## aqueous-phase reaction between H2O and Si(OH)3(Ge(GeH3)3) producing Si(OH)4 and GeH(GeH3)3, undissociated molecules at 1 mol/L in pure water, no explicit solvent
ωB97M-V/SMD//B3LYP-D4 results
remark: checked against only a few measurements
Gibbs free energy of reaction at 25 °C: -101.1 kJ/mol
electronic reaction energy ΔE: -77.1 kJ/mol

## aq. reaction producing CH3COOH + SiF2(OH)(OCH2SiH3) from CH3C(O)OOH + SiF2(OH)(CH2SiH3), undissociated molecules at 1 mol/L in pure water, no explicit solvent
PBE0-D3(BJ)/SMD//B3LYP-D4 results
remark: checked against only a few measurements
Gibbs free energy of reaction at 25 °C: -289.9 kJ/mol

## aqueous-phase reaction between H2O2 and Al(NH2)2(NH3)(NHAl(NH2)2(NH3)) producing Al(NH2)2(NH3)(OOH) and Al(NH2)3(NH3), undissociated molecules at 1 mol/L in pure water, no explicit solvent
ωB97M-V/SMD//B3LYP-D4 results
remark: checked against only a few measurements
Gibbs free energy of reaction at 25 °C: -46.4 kJ/mol
electronic reaction energy ΔE: -30.0 kJ/mol

## aqueous reaction HF + H12Si6 (SMILES [SiH2]1[SiH2][SiH2][SiH2][SiH2][SiH2]1) → SiH2F(SiH2SiH2SiH2SiH2SiH3), undissociated molecules at 1 mol/L in pure water, no explicit solvent
LC-ωPBE-D3(BJ)/SMD//B3LYP-D4 results
remark: checked against only a few measurements; the continuum hydrates HF too weakly
Gibbs free energy of reaction at 25 °C: -57.6 kJ/mol

## step Si(OH)(NH2)2(N(SiH3)2) + H2O2 → Si(OH)(NH2)2(OOH) + SiH3(NHSiH3) in aqueous medium, undissociated molecules at 1 mol/L in pure water, no explicit solvent
PBE0-D3(BJ)/SMD//B3LYP-D4 results
remark: checked against only a few measurements
Gibbs free energy of reaction at 25 °C: -17.1 kJ/mol

## HCl + Sc(OH)2(NHScF(OH)(H2O))(H2O) = Sc(OH)2(NH2)(H2O) + ScFCl(OH)(H2O) (aqueous, left to right), undissociated molecules at 1 mol/L in pure water, no explicit solvent
r2SCAN-D4/SMD//B3LYP-D4 results
remark: checked against only a few measurements
Gibbs free energy of reaction at 25 °C: -112.1 kJ/mol

## aq. reaction producing SiH3(NH2) + Si(OH)2(OOH)(CH2SiH3) from H2O2 + Si(OH)2(NHSiH3)(CH2SiH3), undissociated molecules at 1 mol/L in pure water, no explicit solvent
r2SCAN-D4/SMD//B3LYP-D4 results
remark: checked against only a few measurements
Gibbs free energy of reaction at 25 °C: -20.6 kJ/mol

## aq. reaction producing SiH2(OH)(NH2) + SiH4 from SiH2(NH2)(SiH3) + H2O, undissociated molecules at 1 mol/L in pure water, no explicit solvent
ωB97M-V/SMD//B3LYP-D4 results
remark: checked against only a few measurements
Gibbs free energy of reaction at 25 °C: -116.6 kJ/mol
electronic reaction energy ΔE: -100.7 kJ/mol

## the aqueous reaction H2O + Sn(OH)3(OSiF3) → SiF3(OH) + Sn(OH)4, undissociated molecules at 1 mol/L in pure water, no explicit solvent
ωB97M-V/C-PCM//B3LYP-D4 results
remark: checked against only a few measurements
Gibbs free energy of reaction at 25 °C: -0.1 kJ/mol

## aqueous-phase reaction between H2O2 and Hf(OH)3(OHfF2(OH)) producing HfF2(OH)(OOH) and Hf(OH)4, undissociated molecules at 1 mol/L in pure water, no explicit solvent
ωB97M-V/C-PCM//B3LYP-D4 results
remark: checked against only a few measurements
Gibbs free energy of reaction at 25 °C: 1.2 kJ/mol

## aq. reaction producing HCl + GeH(OH)(SiH3)2 from HOCl + GeH2(SiH3)2, undissociated molecules at 1 mol/L in pure water, no explicit solvent
ωB97M-V/C-PCM//B3LYP-D4 results
remark: checked against only a few measurements
Gibbs free energy of reaction at 25 °C: -257.3 kJ/mol

## aqueous reaction H2O2 + H12OSi6 (SMILES O[SiH]1[SiH2][SiH2][SiH2][SiH2][SiH2]1) → H2O + H12O2Si6 (SMILES O[SiH]1O[SiH2][SiH2][SiH2][SiH2][SiH2]1), undissociated molecules at 1 mol/L in pure water, no explicit solvent
PBE0-D3(BJ)/SMD//B3LYP-D4 results
remark: checked against only a few measurements
Gibbs free energy of reaction at 25 °C: -488.3 kJ/mol

## the aqueous reaction HF + SiF(OH)2(GeH3) → SiF2(OH)2 + GeH4, undissociated molecules at 1 mol/L in pure water, no explicit solvent
r2SCAN-D4/SMD//B3LYP-D4 results
remark: checked against only a few measurements; the continuum hydrates HF too weakly
Gibbs free energy of reaction at 25 °C: -139.5 kJ/mol

## aq. reaction producing AsH2Br + AlBr(OH)2(H2O) from Br2 + Al(OH)2(AsH2)(H2O), undissociated molecules at 1 mol/L in pure water, no explicit solvent
ωB97M-V/C-PCM//B3LYP-D4 results
remark: checked against only a few measurements
Gibbs free energy of reaction at 25 °C: -254.0 kJ/mol

## aq. reaction producing HCl + GeH2(OH)(GeH3) from HOCl + GeH3(GeH3), undissociated molecules at 1 mol/L in pure water, no explicit solvent
r2SCAN-D4/SMD//B3LYP-D4 results
remark: checked against only a few measurements
Gibbs free energy of reaction at 25 °C: -267.7 kJ/mol

## reaction of H3PO4 with Hf(OH)3(NHHf(OH)3) in water to give P(O)(OH)2(OHf(OH)3) and Hf(OH)3(NH2), undissociated molecules at 1 mol/L in pure water, no explicit solvent
r2SCAN-D4/SMD//B3LYP-D4 results
remark: checked against only a few measurements
Gibbs free energy of reaction at 25 °C: -87.4 kJ/mol

## aqueous reaction HOCl + H14Si9 (SMILES [SiH2]1[SiH]2[SiH2][SiH]3[SiH2][SiH]1[SiH2][SiH]3[SiH2]2) → HCl + H14OSi9 (SMILES O[Si]12[SiH2][SiH]3[SiH2][SiH]([SiH2][SiH]1[SiH2]3)[SiH2]2), undissociated molecules at 1 mol/L in pure water, no explicit solvent
ωB97M-V/SMD//B3LYP-D4 results
remark: checked against only a few measurements
Gibbs free energy of reaction at 25 °C: -309.7 kJ/mol
electronic reaction energy ΔE: -316.2 kJ/mol

## aqueous-phase reaction between HF and SiF3(OHf(OH)3) producing SiF4 and Hf(OH)4, undissociated molecules at 1 mol/L in pure water, no explicit solvent
ωB97M-V/C-PCM//B3LYP-D4 results
remark: checked against only a few measurements
Gibbs free energy of reaction at 25 °C: 15.6 kJ/mol

## aq. reaction producing SiBr(OH)2(SiH3) + SiH3Br from Br2 + Si(OH)2(SiH3)2, undissociated molecules at 1 mol/L in pure water, no explicit solvent
r2SCAN-D4/SMD//B3LYP-D4 results
remark: checked against only a few measurements
Gibbs free energy of reaction at 25 °C: -302.7 kJ/mol

## aq. reaction producing CH3COOH + Si(OH)3(OSiH2F) from CH3C(O)OOH + Si(OH)3(SiH2F), undissociated molecules at 1 mol/L in pure water, no explicit solvent
DLPNO-CCSD(T)/CBS//B3LYP-D4 plus ωB97M-V/SMD solvation results
remark: checked against only a few measurements
Gibbs free energy of reaction at 25 °C: -594.5 kJ/mol

## aq. reaction producing GeH4 + Ge(OH)(GeH3)(OGeH3)2 from H2O + Ge(GeH3)2(OGeH3)2, undissociated molecules at 1 mol/L in pure water, no explicit solvent
r2SCAN-D4/SMD//B3LYP-D4 results
remark: checked against only a few measurements
Gibbs free energy of reaction at 25 °C: -25.4 kJ/mol

## aq. reaction producing SiF2(ONH2)(SiH3) + H2 from SiHF2(SiH3) + NH2OH, undissociated molecules at 1 mol/L in pure water, no explicit solvent
DLPNO-CCSD(T)/CBS//B3LYP-D4 plus ωB97M-V/SMD solvation results
remark: checked against only a few measurements
Gibbs free energy of reaction at 25 °C: -79.8 kJ/mol

## reaction in water from reactants Si(OH)2(CH3)(OSiH3) and H3PO4 to products CH4 and Si(OH)2(OSiH3)(OP(O)(OH)2), undissociated molecules at 1 mol/L in pure water, no explicit solvent
r2SCAN-D4/SMD//B3LYP-D4 results
remark: checked against only a few measurements
Gibbs free energy of reaction at 25 °C: -93.6 kJ/mol

## aq. reaction producing Si(CH3)(NH2)2(OOH) + SiH3(NH2) from Si(CH3)(NH2)2(NHSiH3) + H2O2, undissociated molecules at 1 mol/L in pure water, no explicit solvent
r2SCAN-D4/SMD//B3LYP-D4 results
remark: checked against only a few measurements
Gibbs free energy of reaction at 25 °C: -33.0 kJ/mol